Computed values

Within DFT-PBEsol, ZnLiSi (space group F-43m, no. 216) is found to have a magnetic moment per atom of 0.00 μ_B/atom.
Within r2SCAN+rVV10, AlCs2BS4 (space group P-1, no. 2) is found to have a magnetic moment per atom of 0.00 μ_B/atom.
PaCaP2 (space group I41/amd, no. 141) was studied in DFT-r2SCAN, where its magnetic moment per atom equals 0.00 μ_B/atom.
IrBa2H5 (space group Pmn21, no. 31) was studied in r2SCAN+rVV10, where its magnetic moment per atom equals 0.00 μ_B/atom.
Within optB86b-vdW, BeNF7 (space group Cmc21, no. 36) is found to have a magnetic moment per atom of 0.00 μ_B/atom.
Within DFT-r2SCAN, Li4BH4I3 (space group P63mc, no. 186) is found to have a magnetic moment per atom of 0.00 μ_B/atom.
BeCs3I5 (space group I4/mcm, no. 140) was studied in DFT-HSE06, where its magnetic moment per atom equals 0.00 μ_B/atom.
Within DFT-HSE06, LuCu3Se2I2 (space group R3m) is found to have a magnetic moment per atom of 0.00 μ_B/atom.
Within r2SCAN+rVV10, GeH3F (space group Cmc21, no. 36) is found to have a magnetic moment per atom of 0.00 μ_B/atom.
Within DFT-r2SCAN, B1 InN is found to have a magnetic moment per atom of 0.00 μ_B/atom.
Within DFT-r2SCAN, NaHF2 (space group Pnnm) is found to have a magnetic moment per atom of 0.00 μ_B/atom.
PdAg2Cl4 (space group P4/mmm, no. 123) was studied in r2SCAN+rVV10, where its magnetic moment per atom equals 0.00 μ_B/atom.
Na2SrSnS4 (space group Fmm2) was studied in r2SCAN+rVV10, where its magnetic moment per atom equals 0.00 μ_B/atom.
ZrRh (space group Cmcm) was studied in DFT-r2SCAN, where its magnetic moment per atom equals 0.00 μ_B/atom.
Within DFT-r2SCAN, CuPd2H3 (space group Imm2, no. 44) is found to have a magnetic moment per atom of 0.00 μ_B/atom.
Sc2Ba3O5Te (space group P4/mmm, no. 123) was studied in DFT-HSE06, where its magnetic moment per atom equals 0.00 μ_B/atom.
Li3Hg4 (space group I-43d) was studied in r2SCAN+rVV10, where its magnetic moment per atom equals 0.00 μ_B/atom.
YKSi (space group P4/nmm, no. 129) was studied in DFT-r2SCAN, where its magnetic moment per atom equals 0.00 μ_B/atom.
Within DFT-PBEsol, MgZnAl2 (space group Cmcm) is found to have a magnetic moment per atom of 0.00 μ_B/atom.
Hg6Sb2OF12 (space group P1, no. 1) was studied in DFT-r2SCAN, where its magnetic moment per atom equals 0.00 μ_B/atom.
CaB6 (space group Pm-3m, no. 221) was studied in DFT-r2SCAN, where its magnetic moment per atom equals 0.00 μ_B/atom.
SnZrCs2Te4 (space group P2/m, no. 10) was studied in r2SCAN+rVV10, where its magnetic moment per atom equals 0.00 μ_B/atom.
BaScO3H (space group Pmc21, no. 26) was studied in DFT-r2SCAN, where its magnetic moment per atom equals 0.00 μ_B/atom.
RhSb2 (space group Pa-3, no. 205) was studied in DFT-r2SCAN, where its magnetic moment per atom equals 0.00 μ_B/atom.